Simulation summary

When S on Te's site in free-standing monolayer 2H-MoTe2 is calculated with r2SCAN+rVV10 (remark: not checked against measurements), the formation energy when neutral (from α-S and solid Te) is -0.94 eV.
When S on Se's site in free-standing monolayer 1T-SnSe2 is calculated with rev-vdW-DF2 (remark: a lower bound, as the guest's own compounds aren't counted; not checked against measurements), the E_f(q = 0), Sn-rich, μ_S = μ(α-S) is -0.54 eV and the E_f(q = 0), Se-rich, μ_S = μ(α-S) is -0.13 eV.
We ran HSE06 on an adatom of W on free-standing monolayer WS2 (2H) under 2% biaxial compression (remark: the same atoms are lower as another defect; not checked against measurements) and found that its formation enthalpy of the neutral defect with respect to bcc W is 6.97 eV, its formation energy of the neutral defect under W-rich conditions is 6.97 eV and its formation energy of the neutral defect under S-rich conditions is 9.66 eV.
We ran HSE06 on substitutional vanadium at the Pt site in free-standing monolayer 1T-PtSe2 (remark: a hybrid suits the metal reservoir poorly; a lower bound, as the guest's own compounds aren't counted; not checked against measurements) and found that its energy of formation when neutral, platinum-rich, taking vanadium from its bcc crystal is -0.73 eV and its energy of formation when neutral, selenium-rich, taking vanadium from its bcc crystal is -2.28 eV.
We ran HSE06 on Si_Se defect in a free-standing 2H-WSe2 monolayer (remark: not checked against measurements) and found that its formation energy when neutral (from diamond-structure Si and solid Se) is 3.17 eV.
We ran rev-vdW-DF2 on O on Se's site beside a vacancy of Se in the same plane in free-standing monolayer 2H-MoSe2 (remark: a lower bound, as the guest's own compounds aren't counted; not checked against measurements) and found that its E_f (q = 0, Mo-rich, μ_O from O2 gas) is -0.86 eV and its E_f (q = 0, Se-rich, μ_O from O2 gas) is 0.98 eV.
When O2 on P's site in free-standing monolayer phosphorene is calculated with HSE06 (remark: not checked against measurements), the formation energy when neutral (from O2 gas and black P) is -3.26 eV and the formation energy when neutral (with P from the monolayer itself and the rest from the elements) is -3.25 eV.
We ran rev-vdW-DF2 on F substituting for Se in free-standing monolayer 1T-HfSe2 (remark: depends on the cell's size; not checked against measurements) and found that its zero-charge defect formation energy, reservoirs F2 gas and elemental solid Se is -2.43 eV.
When Se-site substitutional CH in a single layer of InSe in vacuum is calculated with HSE06 (remark: a lower bound, as the guest's own compounds aren't counted; not checked against measurements), the formation energy for q = 0, In-rich, with μ_C set by graphite and μ_H by H2 gas is 2.50 eV and the formation energy for q = 0, Se-rich, with μ_C set by graphite and μ_H by H2 gas is 3.79 eV.
We ran HSE06 on C on N's site in free-standing monolayer h-BN (remark: a lower bound, as the guest's own compounds aren't counted; not checked against measurements) and found that its formation energy for q = 0, B-rich, with μ_C set by graphite is 1.74 eV and its formation energy for q = 0, N-rich, with μ_C set by graphite is 4.41 eV.
We ran HSE06 on N_S defect in a free-standing 2H-MoS2 monolayer (remark: not checked against measurements) and found that its formation energy for q = 0, chemical potentials from N2 gas and α-S is 2.27 eV.
When H adatom on free-standing monolayer SnO is calculated with HSE06 (remark: not checked against measurements), the ΔHf(q = 0) vs H2 gas is 1.22 eV.
When a vacancy of Se in free-standing monolayer PdSe2 (pentagonal) is calculated with HSE06 (remark: a hybrid suits the metal reservoir poorly; not checked against measurements), the charge-neutral formation energy relative to the elemental solid of Se is 2.33 eV, the formation energy of the neutral defect under Se-rich conditions is 2.33 eV and the formation energy of the neutral defect under Pd-rich conditions is 1.67 eV.
We ran rev-vdW-DF2 on an adatom of Cl on free-standing monolayer 1T-HfS2 (remark: not checked against measurements) and found that its ΔHf(q = 0) vs Cl2 gas is 0.48 eV.
When free-standing GaTe monolayer with Te at the Ga site is calculated with rev-vdW-DF2 (remark: not checked against measurements), the charge-neutral formation energy, solid Te and solid Ga references is 2.18 eV, the formation energy of the neutral defect under Ga-rich conditions is 2.75 eV and the formation energy of the neutral defect under Te-rich conditions is 1.60 eV.
When Te on W's site in free-standing monolayer 2H-WTe2 is calculated with rev-vdW-DF2 (remark: not checked against measurements), the formation energy when neutral (from solid Te and bcc W) is 3.26 eV.
When a single Cl atom adsorbed on free-standing pentagonal PdS2 monolayer is calculated with rev-vdW-DF2 (remark: not checked against measurements), the ΔHf(q = 0) vs Cl2 gas is -0.06 eV.
When free-standing ML TiS3 with N incorporated on an interior S lattice site is calculated with r2SCAN+rVV10 (remark: a lower bound, as the guest's own compounds aren't counted; not checked against measurements), the E_f (q = 0, Ti-rich, μ_N from N2 gas) is 0.90 eV and the E_f (q = 0, S-rich, μ_N from N2 gas) is 2.39 eV.
When C-doped puckered SnSe monolayer, C on the Se sublattice, free-standing is calculated with rev-vdW-DF2 (remark: its spin or shape changed in this method; a lower bound, as the guest's own compounds aren't counted; not checked against measurements), the formation energy for q = 0, Sn-rich, with μ_C set by graphite is 3.79 eV and the formation energy for q = 0, Se-rich, with μ_C set by graphite is 4.47 eV.
We ran rev-vdW-DF2 on single Ni adatom on a freestanding 1T-ZrS2 monolayer (remark: not checked against measurements) and found that its formation energy of the neutral defect relative to bulk fcc Ni is 0.15 eV.
When Ta substituting for Zr in free-standing monolayer 1T-ZrSe2 is calculated with r2SCAN+rVV10 (remark: not checked against measurements), the formation energy when neutral (from bcc Ta and hcp Zr) is 2.38 eV.
We ran r2SCAN+rVV10 on Te on Se's site in free-standing monolayer GaSe (remark: a lower bound, as the guest's own compounds aren't counted; not checked against measurements) and found that its defect formation energy in the neutral charge state, Ga-rich limit, elemental solid Te reference is -0.62 eV and its defect formation energy in the neutral charge state, Se-rich limit, elemental solid Te reference is 0.64 eV.